Simulation summary

Formula & Space group & Functional & Average volume per atom [Å^3/atom] \\
\hline
SnS2O8 & C2/m & rev-vdW-DF2 & 13.4 \\